Computed values

an interstitial O2 molecule in amorphous InGaZnO4 (cooled at 270 K/ps), at a site beside a void where it rests at charge 0 as a triplet O2 molecule, with O bonded to no metal, and O bonded to In at 2.52 Å by HSE06 (relaxed in HSE06) (remark: a learned potential made the glass; not checked against measurements, and a related check on crystals missed; one site in one model) → transition level below conduction band (0/-2) 0.46 eV, transition level below conduction band (0/-1) 0.71 eV, transition level below conduction band (-1/-2) 0.20 eV
N on O's site in amorphous In-Ga-Zn oxide (In:Ga:Zn = 2:1:2), charge 0, with N bonded to Zn at 1.90 Å, Ga at 1.90 Å, Zn at 1.91 Å by r2SCAN (remark: a learned potential made the glass) → Bader charge of that N -1.18 e
rearranged form of bare C54-TiSi2(001), after adsorbing 7.7 Cl per nm², reaction 1/2 Cl2(g) → Cl(surface), 1.57 nm² cell by RPBE//r2SCAN+rVV10 (remark: not checked against measurements; a rebuilt layer, which a real surface needn't reach) → mean reaction energy (from zero up to this coverage) -1.89 eV, mean reaction energy (from 5.1 per nm² up to this coverage) -1.05 eV
bond-switching model of amorphous SiO$_2$ at normal density, reaction Si-O + HF → Si-F + H-O of one molecule with one Si-O bond, at one 1.64 Å bond picked for a low product, with the attacked Si bonded to 4 O, and the leaving O to 2 Si at an angle of 143° to the bond by rev-vdW-DF2 on r2SCAN+rVV10 geometries (remark: not checked against measurements; the glass is a bond-switching model) → energy of the molecule beside the bond before it reacts (relative to the free gas and the empty glass) -0.33 eV
amorphous HfO$_2$ surface with an OH density of 6.7 nm⁻², methoxo(methyl)bis(methylcyclopentadienyl)hafnium adsorbed on a full inhibitor layer of butanethiol (bound by BuSH + OH* → C4H9S* + H2O; 3.3 per nm²), less one molecule per cell,, 1.19 nm² cell, gas at 10 Pa by transition-state theory on optB88-vdW//r2SCAN+rVV10 (remark: not checked against measurements; one patch of a glass that a learned potential made; with estimated vibrations) → log10 of the equilibrium fractional coverage by the intact molecule, ignoring reactions (250 °C) -4.2
clean Ru(0001), reaction [C4H11O3P]* + Ru(PhEt)(Et-chd) → [C4H11O3P]Ru(PhEt)* + Et-chd (Ru(PhEt)(Et-chd) = (1-ethyl-1,4-cyclohexadiene)(ethylbenzene)ruthenium) at a full inhibitor layer of butylphosphonic acid (bound by BuPO3H2 → PC4H10O3* + ½ H2; 5.7 per nm²), less one molecule per cell,, 1.57 nm² cell, gas at 10 Pa by transition-state theory on rev-vdW-DF2//r2SCAN+rVV10 (remark: not checked against measurements; from a constrained structure, not a true saddle; the reference layer relaxed to a lower form; with estimated vibrations) → Arrhenius activation energy of the reaction from the adsorbed state (250 °C) 4.82 eV, log10 of the rate constant of the reaction from the adsorbed state in s⁻¹ (250 °C) -31.4, log10 of the reaction probability per collision (250 °C) -45.2
Cl-covered Si(001)-2×1 with rebonded SB steps, reaction PH3(g) + Cl* → PH2* + HCl(g) (exchange with a surface group; the two bonds swap partners) at a surface Si atom that is rebonded to a step, 4.73 nm² cell by RPBE//r2SCAN+rVV10 (remark: not checked against measurements; a higher saddle may lie on the way; includes a rearrangement after desorption; the saddle covers only a later part of the step) → overall barrier (largest rise from any state to a later one, desorption included) 1.51 eV
single Hf_Mo defect on a site 0.7 Å under the stepped (321) surface of Mo by r2SCAN+rVV10 on rescaled rev-vdW-DF2 geometries (remark: the same calculation in rev-vdW-DF2 missed its lab check on pure metals) → substitution energy (Hf taken from solid Hf, Mo returned to solid Mo) -1.03 eV, segregation energy (from the like site 4.0 Å deep, negative if this site is favored) -0.57 eV